Within rev-vdW-DF2, tetragonal BaGeBr<sub>4</sub> [P4/nmm] is found to have a formation energy of -1.60 eV/atom. Within DFT (PBE), rhombohedral Cd<sub>2</sub>AsCl [R3m] is found to have a formation energy of -0.40 eV/atom. cubic GaAs was studied in PET-OMAD-S (machine-learned potential), where its formation energy equals -0.31 eV/atom. In the lab, it shows a formation enthalpy of -71 kJ/mol (298 K). tetragonal Sb<sub>2</sub>S<sub>2</sub>Te [I4/mmm] was studied in rSCAN (remark: doubtful: it includes the strain energy of another functional's geometry), where its formation energy equals -0.01 eV/atom. Within DFT (PBE), orthorhombic CuAuCsBr<sub>3</sub> [Ama2] is found to have a formation energy of -0.77 eV/atom. Within DFT (PBE), InLiO [P4/mmm] is found to have a formation energy of -1.12 eV/atom. monoclinic Nb<sub>2</sub>TaN<sub>3</sub> [Cm] was studied in DFT (PBE) (remark: doubtful: it includes the strain energy of another functional's geometry), where its formation energy equals -1.16 eV/atom. tetragonal SnZnAu2Te4 [No. 121] was studied in rev-vdW-DF2 (remark: doubtful: it includes the strain energy of another functional's geometry), where its formation energy equals -0.06 eV/atom. Within DFT (PBE), tetragonal Ti<sub>2</sub>PbSrO<sub>6</sub> [P4/mmm] (remark: doubtful: it includes the strain energy of another functional's geometry) is found to have a formation energy of -2.73 eV/atom. Within rVV10, trigonal ReSnS<sub>3</sub>Se [P3m1] is found to have a formation energy of -0.25 eV/atom. hexagonal ReC<sub>2</sub> [P6<sub>3</sub>/mmc] was studied in rSCAN, where its formation energy equals 1.37 eV/atom. orthorhombic Sb<sub>2</sub>Se<sub>3</sub> [Pnma] was studied in r2SCAN+D3(BJ) (remark: doubtful: it includes the strain energy of another functional's geometry), where its formation energy equals -0.28 eV/atom. Experiment gives it a formation enthalpy of -127.6 kJ/mol (orthorhombic, 298 K). Within DFT (r2SCAN), NbZrC [P3m1] is found to have a formation energy of -0.64 eV/atom. Within PET-OMat-S (machine-learned potential), tetragonal Rh<sub>2</sub>Sr<sub>3</sub>S<sub>7</sub> [I4/mmm] is found to have a formation energy of -1.02 eV/atom. Within r2SCAN+rVV10, Ge3SSe2 [I4/mmm] (remark: doubtful: it includes the strain energy of another functional's geometry) is found to have a formation energy of -0.18 eV/atom. Within DFT (PBE), trigonal GaAlYN<sub>3</sub> [P3m1] (remark: doubtful: it includes the strain energy of another functional's geometry) is found to have a formation energy of -0.81 eV/atom.